Calculated properties

Compound & Symmetry & Case & Method & Remark & Result \\
\hline
MgCdO2 & R3m & - & r2SCAN & - & CBM effective mass 0.24 m_0 \\
In4P3As & P-43m & - & PBEsol & - & wavenumber of the lowest-lying optical phonon at the Brillouin zone centre (negative if imaginary) 57.14 cm⁻¹; average lattice thermal conductivity at 300 K 38.80 W/m·K; isotopically pure lattice thermal conductivity κ_pure at 300 K, averaged over x, y and z 38.98 W/m·K \\
TiCo3B & Pm-3m & at the lattice parameters of ZrCo3B & BEEF-vdW & - & calculated band gap 0.00 eV \\
Lu3InS & Pm-3m & - & PBEsol & - & atomic volume 24.2 Å³ per atom \\
Ti2HfZn & I4/mmm & - & r²SCAN+SOC & - & formation energy -0.07 eV atom⁻¹ \\
Ti3TaGa2C2 & P3m1 & - & r2SCAN & - & atomic volume 13.7 Å³ per atom \\
BaPbTe2 & R-3m & - & r2SCAN & - & single-crystal elastic constant C13 28.70 GPa; single-crystal elastic constant C33 54.23 GPa; single-crystal elastic constant C44 30.86 GPa; Poisson's ratio (Voigt–Reuss–Hill average) 0.268; polycrystalline longitudinal sound velocity 3.147 km/s; speed of sound (shear waves, polycrystal) 1.771 km/s \\
CuAl2-type AgIn2 & - & -4.5% equibiaxial strain in (110), other strain components zero & HISS & without LO-TO splitting & maximum zone-center phonon frequency (no LO-TO splitting) 237 cm⁻¹ \\
HgZnSeS & Cc & +2.4% uniaxial strain along [010], other dimensions held & MACE-MPA-0 (machine-learned potential) & - & wavenumber of the lowest-lying optical phonon at the Brillouin zone centre (negative if imaginary) 33.63 cm⁻¹ \\
Al3GaP2As2 & Amm2 & -0.8% uniaxial strain along [100] & HSE06 & - & calculated band gap 1.87 eV \\
Ca3S2Te & P-3m1 & -2.25% equibiaxial strain in (0001) & PBEsol & - & atomic volume 24.3 Å³ per atom \\
KHfF5 & Immm & - & r²SCAN+D3(BJ)-ATM & - & atomic volume 19.8 Å³ per atom \\
PtAuAg2 & P4mm & - & MS0 & - & atomic volume 16.2 Å³ per atom \\
MgCdCuInSe4 & Cm & - & r2SCAN & - & atomic volume 26.1 Å³ per atom \\
In2PSb & R3m & - & LDA & - & wavenumber of the lowest-lying optical phonon at the Brillouin zone centre (negative if imaginary) 40.19 cm⁻¹ \\
InGaP2 & P3m1 & at 0.5 GPa & LDA & - & atomic volume 22.2 Å³ per atom \\